Calculated properties

FeNiB2 (P2_1/m) by PW91 -> electronic density of states near the Fermi level (within about 0.2 eV) 0.388 states/eV per atom
cobalt monoboride (CoB) (Cmcm), (010) face, t_film = 14.3 Å by PBEsol -> electronic density of states near the Fermi level (within about 0.2 eV) 0.494 states/eV per atom
Pd5Cu2 (C2/m), (100) face, t_film = 16.4 Å by LDA -> electronic density of states near the Fermi level (within about 0.2 eV) 1.173 states/eV per atom
manganese disilicide (MnSi2) (I4/mcm) by PW91 -> electronic density of states near the Fermi level (within about 0.2 eV) 0.627 states/eV per atom
Al3Sn (I4/mmm), (100) face, t_film = 10.6 Å by revPBE+SOC -> electronic density of states near the Fermi level (within about 0.2 eV) 0.401 states/eV per atom
Hf3CN2 (I4/mmm), (110) face, t_film = 9.2 Å by rev-vdW-DF2 -> electronic density of states near the Fermi level (within about 0.2 eV) 0.195 states/eV per atom
TiFeB2 (Pmn2_1), (100) face, t_film = 9.1 Å by PBE (remark: not the ground state) -> electronic density of states near the Fermi level (within about 0.2 eV) 0.584 states/eV per atom, electron spin polarization in an energy window around EF -6.77 %, largest atomic spin magnetic moment 1.103 μB
HfZr2N3 (Immm), (001) surface, 9.6 Å film by PBE -> electronic density of states near the Fermi level (within about 0.2 eV) 0.351 states/eV per atom
WGeSi (C2/m), (001) surface, 12.2 Å film by PBE -> electronic density of states near the Fermi level (within about 0.2 eV) 0.437 states/eV per atom
NaCl-type scandium monosulphide by PBEsol -> electronic density of states near the Fermi level (within about 0.2 eV) 0.504 states/eV per atom, mean carrier speed at the Fermi energy 7.543 10⁵ m/s
TiBi2AlO6 (R-3) by LDA -> electronic density of states near the Fermi level (within about 0.2 eV) 0.311 states/eV per atom
Au2CuSn3 (P-3m1), (10-10) face, t_film = 3.7 Å by PBEsol (remark: doubtful) -> electronic density of states near the Fermi level (within about 0.2 eV) 0.587 states/eV per atom
AuCuSn2 (P-3m1), (11-20) face, t_film = 8.5 Å by PBEsol+D3 -> electronic density of states near the Fermi level (within about 0.2 eV) 0.433 states/eV per atom
Zr3TaTe8 (P2/m), two-dimensional structure, number of layers: 2 by PW91 (remark: doubtful) -> electronic density of states near the Fermi level (within about 0.2 eV) 0.469 states/eV per atom
Ni2MnGa (I4/mmm), (100) face, t_film = 5.6 Å by PBEsol -> electronic density of states near the Fermi level (within about 0.2 eV) 0.678 states/eV per atom, electron spin polarization in an energy window around EF -30.41 %, largest atomic spin magnetic moment 3.660 μB
ScTaGa2As2 (F222), (110) face, t_film = 6.6 Å by revPBE -> electronic density of states near the Fermi level (within about 0.2 eV) 0.360 states/eV per atom